Computed values

crystal & space group & system & theory & remark & workfunction [eV] \\
\hline
tetragonal ZnAgAu2(110) surface & P4/mmm, tetragonal & 8.3 Å film & BEEF-vdW & - & 4.72 \\
tetragonal Pt2Ta(110) surface & I4/mmm, tetragonal & 7.2 Å film & r2SCAN+SOC & - & 4.90 \\
cubic Ni2ZrSc(110) surface & Fm-3m, cubic & 8.9 Å film & DFT-HSE06 & - & 3.48 \\
HgP2 & Cm & (11-20) surface, 8.3 Å film & r2SCAN+SOC & doubtful & 4.81 \\
MnRuIrGe & F-43m & (110) surface, 8.5 Å film & DFT-r2SCAN & - & 4.72 \\
rhombohedral Ni3Pd2Co3(11-20) surface & R3m, rhombohedral & 6.4 Å film & DFT-PBEsol & - & 4.63 \\
tetragonal Sn2Co2Ca(100) surface & I4/mmm, tetragonal & 6.3 Å film & DFT-PBEsol & - & 3.63 \\
tetragonal InAgAu(110) surface & I4mm, tetragonal & 9.0 Å film & DFT (LDA) & - & 4.46 \\
hexagonal GaNiPtSc(10-10) surface & P6_3mc, hexagonal & 10.8 Å film & DFT-HSE06 & - & 3.77 \\
rhombohedral Y4LaSe5(11-20) surface & R-3m, rhombohedral & 6.1 Å film & r2SCAN+D3(BJ) & - & 2.62 \\
rhombohedral ZnAg4Mg2Ba(11-20) surface & R-3m, rhombohedral & 4.6 Å film & DFT-r2SCAN & - & 3.34 \\
orthorhombic InTi3(001) surface & Pmmn, orthorhombic & 10.5 Å film & r2SCAN+rVV10 & - & 4.16 \\
HfTiGe4 & Amm2 & (010) surface, 5.6 Å film & DFT-r2SCAN & doubtful: the cells may differ in a second way, such as a distortion that only some of them made, so their differences needn't come from the stated change & 4.50 \\
rhombohedral AlZnPdBa(11-20) surface & R3m, rhombohedral & 10.9 Å film & WC & - & 2.77 \\
rhombohedral ZnCu2PdY4(11-20) surface & R-3m, rhombohedral & 12.2 Å film & DFT-HSE06 & - & 3.29 \\
CsCuCoS2 & I-4m2 & (100) surface, 3.8 Å film & DFT-r2SCAN & doubtful & 3.89 \\